Computed values

hydroxylated α-Al2O3(1-102), with 4.1 terminal OH and 4.1 bridging OH per nm², after adsorbing 4.9 HF per nm², 1.22 nm² cell | r2SCAN+rVV10 (remark: the starting surface has a lower form) | mean Bader charge before the modification (surface Al bonded to 1 F of the added atoms): 2.59 e | mean Bader charge after the modification (surface Al bonded to 1 F of the added atoms): 2.61 e | mean length of the intact back bonds to O before the modification (surface Al bonded to 1 F of the added atoms): 1.898 Å | mean length of the intact back bonds to O after the modification (surface Al bonded to 1 F of the added atoms): 1.933 Å
bare Mo(110), one impact of a neutral 25 eV Kr atom, incident along the normal, aimed at a point 0.1 Å from the highest Mo atom, on a line that passes 0.10 Å from Mo at the top and 1.47 Å from Mo 2.1 Å below the top, slab at 0 K, depths below the host's highest atom, negative above it | r2SCAN molecular dynamics (remark: one trajectory, not a mean) | kinetic energy of the slab (at 79.9 fs): 13.24 eV | kinetic energy of the slab (at 119.8 fs): 6.88 eV | kinetic energy of the slab (at 155 fs): 4.46 eV | kinetic energy of the slab (at 191 fs): 6.49 eV | kinetic energy of the slab (at 231.3 fs): 11.16 eV | kinetic energy of the slab (at 690 fs): 4.28 eV